With r²SCAN, we obtain for orthorhombic Rh5 Sn3 (space group Cmmm, orthorhombic) (biaxial ε<sub>∥</sub> = -2.4%, (001) plane) (remark: doubtful) a strain energy of 17.85 meV per atom.
With rigid-ion Morse (force field), we obtain for rhombohedral nickel titanium trioxide (NiTiO<sub>3</sub>) (space group R32, rhombohedral) (under biaxial strain of -4.5% in the (0001) plane, other dimensions fixed) (remark: not the ground state) a strain energy of 70.02 meV per atom and an avg. in-plane stress (+ = tension) of -27.11 GPa.
With MACE-MPA-0 (machine-learned potential), we obtain for trigonal silver indium ditelluride (AgInTe<sub>2</sub>) (space group P3m1, trigonal) (biaxial ε<sub>∥</sub> = -1.6%, (0001) plane) a strain energy of 3.510 meV per atom and an avg. in-plane stress (+ = tension) of -1.022 GPa.
With PBEsol, we obtain for cubic C6 Co1 Cs2 N6 Na1 (space group Fm-3m, cubic) (under biaxial strain of +3.6% in the (001) plane, other dimensions fixed) a strain energy of 7.522 meV per atom and an avg. in-plane stress (+ = tension) of 1.586 GPa.
Calculations on tetragonal Ag1 Pt5 (space group P4/mmm, tetragonal) (biaxial ε<sub>∥</sub> = +1.6%, (100) plane) with MACE-MPA-0 (machine-learned potential) yield a strain energy of 7.892 meV per atom and an avg. in-plane stress (+ = tension) of 4.897 GPa.
With PET-OMat-S+D3(BJ) (machine-learned potential), we obtain for monoclinic As4 Ni2 Pd2 Ti1 Zr2 (space group Pm, monoclinic) (biaxial ε<sub>∥</sub> = +3%, (001) plane) a strain energy of 20.27 meV per atom and an avg. in-plane stress (+ = tension) of 6.344 GPa.
Calculations on elemental bismuth-IV (space group Cmce, orthorhombic) (-3% strain along [010], no Poisson relaxation) with HSEsol (remark: doubtful) yield a strain energy of 7.343 meV per atom.
Calculations on Sb4S3Se2Te (space group P3m1) (+1.5% uniaxial strain along [1-100], other dimensions held) with r²SCAN+D3(BJ) yield a strain energy of 1.475 meV per atom and a uniaxial stress (+ tensile, − compressive) of 1.199 GPa.
With PET-OMat-S (machine-learned potential), we obtain for trigonal Cu1 Ga2 Hf2 Ni3 (space group P3m1, trigonal) (uniaxial [0001] strain of -1.5%) a strain energy of 1.919 meV per atom and a uniaxial stress (+ tensile, − compressive) of -2.868 GPa.
With PET-OMAD-S (machine-learned potential), we obtain for trigonal C1 Ge3 Si2 (space group P3m1, trigonal) (uniaxial [0001] strain of +3%) a strain energy of 9.584 meV per atom and a uniaxial stress (+ tensile, − compressive) of 5.448 GPa.
Calculations on tetragonal tungstia (WO<sub>3</sub>) (space group P-42<sub>1</sub>m, tetragonal) ([110]–[001] shear strain: +4.5%) with r²SCAN yield a strain energy of 5.598 meV per atom and a shear stress of 2.838 GPa.
Calculations on monoclinic zirconium(IV) oxide (space group P2<sub>1</sub>/c, monoclinic) ([010]–[100] shear strain: +4.5%) with r²SCAN yield a strain energy of 9.775 meV per atom and a shear stress of 5.850 GPa.
With EAM (force field), we obtain for tetragonal Ta8 W1 (space group I4/mmm, tetragonal) ([100]–[001] shear strain: +3.6%) a strain energy of 6.451 meV per atom and a shear stress of 3.242 GPa.
With EAM (force field), we obtain for tetragonal Ag3 Au4 Pd1 (space group I4/mmm, tetragonal) (biaxial ε<sub>∥</sub> = +1.2%, (001) plane) a strain energy of 1.507 meV per atom and an avg. in-plane stress (+ = tension) of 1.171 GPa.
With mBEEF, we obtain for K2NiF4-type dicalcium germanate (uniaxial [110] strain of +1.5%) a strain energy of 1.524 meV per atom and a uniaxial stress (+ tensile, − compressive) of 3.397 GPa.
Calculations on Cd2ZnWO6 (space group P21/c) (+1.5% shear strain between [001] and [010]) with r²SCAN yield a strain energy of 0.499 meV per atom and a shear stress of 0.930 GPa.
With r²SCAN, we obtain for tetragonal Ca1 Ga1 Pb1 Pt2 (space group P4/nmm, tetragonal) (biaxial ε<sub>∥</sub> = -2.4%, (001) plane) (remark: doubtful) a strain energy of 5.668 meV per atom.
Calculations on tetragonal As4 Cd2 In1 V1 (space group I-4, tetragonal) (biaxial ε<sub>∥</sub> = +1.5%, (001) plane) with PET-OMat-S (machine-learned potential) yield a strain energy of 1.889 meV per atom and an avg. in-plane stress (+ = tension) of 0.731 GPa.
With MACE-MPA-0 (machine-learned potential), we obtain for Mg2V3O8 (space group C2/m) (-3% biaxial strain in the (001) plane) a strain energy of 3.891 meV per atom and an avg. in-plane stress (+ = tension) of -2.652 GPa.
Calculations on orthorhombic Ag5 Al1 Pd3 (space group Imm2, orthorhombic) (biaxial ε<sub>∥</sub> = -2.4%, (010) plane) with CHGNet 0.3.0 (machine-learned potential) yield a strain energy of 6.953 meV per atom and an avg. in-plane stress (+ = tension) of -2.585 GPa.
Calculations on cubic C2 N4 Si1 (space group Pn-3m, cubic) (biaxial ε<sub>∥</sub> = +3.6%, (111) plane) with PBEsol (remark: doubtful: two programs disagree under PBEsol) yield a strain energy of 4.695 meV per atom.
With PET-OMAD-S (machine-learned potential), we obtain for monoclinic Pb2 S1 Sn1 Sr1 Te3 (space group Pm, monoclinic) (uniaxial [100] strain of -1%) a strain energy of 0.308 meV per atom and a uniaxial stress (+ tensile, − compressive) of -0.310 GPa.
With MACE-MPA-0 (machine-learned potential), we obtain for cubic La3 Mg1 O1 (space group Pm-3m, cubic) (uniaxial [001] strain of +1%) a strain energy of 0.502 meV per atom and a uniaxial stress (+ tensile, − compressive) of 0.607 GPa.
With rVV10, we obtain for C10H4Cl5NO2S (space group P-1) (-3% uniaxial strain along [001]) a strain energy of 0.457 meV per atom and a uniaxial stress (+ tensile, − compressive) of -0.335 GPa.